Simulation summary

AuRa$_{2}$ (Pnnm, #58), 197Au Mössbauer effect | DFT (r2SCAN) | quadrupole splitting (Au) -0.18 mm/s | field gradient Vzz (Au) -1.70 ×10²¹ V/m² | field gradient's asymmetry (Au) 0.26
ZnCu$_{4}$Ir (Cmmm, #65), 193Ir Mössbauer effect | DFT (r2SCAN) | quadrupole splitting (Ir) -1.45 mm/s | field gradient Vzz (Ir) -9.30 ×10²¹ V/m² | field gradient's asymmetry (Ir) 0.21